According to DFT (PBEsol), tungsten triselenide (space group Imma, #74) has a density of states within about 0.2 eV of the Fermi level of 0.539 states/eV per atom. At the PBE+D3(BJ) level, indium fluoride (space group R-3c, #167) (started as R-3c) shows a computed smallest direct gap of 4.356 eV. As measured, InF3 (R-3c) has a band gap of 8.2 eV. At the DFT (PBE) level, CdCo2O3 (space group C2/m, #12) (-1% biaxial strain in the (001) plane) shows a volume of 10.6 Å³/atom. According to DFT (LDA), cubic perovskite barium titanate (-0.8% biaxial strain in the (001) plane) has an energy relative to the unstrained cell of 2.126 meV/atom and a mean in-plane stress, positive in tension of -3.250 GPa. According to DFT (PBE), strontium titanate (space group Imma, #74) (-1.6% biaxial strain in the (001) plane) has a lowest optical phonon at the zone centre (negative if imaginary) of -118.2 cm⁻¹, a mean electronic relative permittivity of 6.325 and a long-wavelength refractive index (mean over directions) of 2.515. In the lab, unstrained SrTiO3 (Pm-3m) shows an electronic permittivity of 6.1 (from refractive index squared). In the lab, unstrained SrTiO3 (cubic, Pm-3m) shows a refractive index of 2.41 (mean index). At the DFT (LDA) level, Mo2S3Se (space group P-3m1, #164) (+3% biaxial strain in the (0001) plane) (remark: doubtful: the gap is so narrow that the bands may be inverted) shows a hole mass (harmonic mean over directions) of 0.627 m_e. According to PBE+U, Ca2GdAu14Sb (space group P3m1, #156) has a volume of 20.6 Å³/atom. According to r2SCAN+D3(BJ)-ATM, potassium trisulfide (space group Cmc2_1, #36) (-3% biaxial strain in the (001) plane) has an energy relative to the unstrained cell of 6.656 meV/atom and a mean in-plane stress, positive in tension of -1.303 GPa. According to MS2, rock-salt cadmium telluride has a computed band gap of 0.00 eV. Measurements on CdTe (F-43m) find a band gap of 1.45 eV (298 K). At the DFT (PBE) level, Ba2OTe (space group R-3m) (+1.5% biaxial strain in the (11-20) plane) (remark: without LO-TO splitting) shows a highest zone-center phonon frequency of 213 cm-1. According to CHGNet 0.3.0 (machine-learned potential), 2H-SiC (space group P63mc) (-1.5% biaxial strain in the (0001) plane) has an energy relative to the unstrained cell of 4.956 meV/atom and a mean in-plane stress, positive in tension of -6.128 GPa. According to DFT (PBE), delta′-dititanium nitride has a density of states within about 0.2 eV of the Fermi level of 0.443 states/eV per atom.